DFT results

When Ba4InMg (P4/mmm) is calculated with r2SCAN+SOC (remark: doubtful), the density of states within about 0.2 eV of the Fermi level is 0.768 states/eV per atom.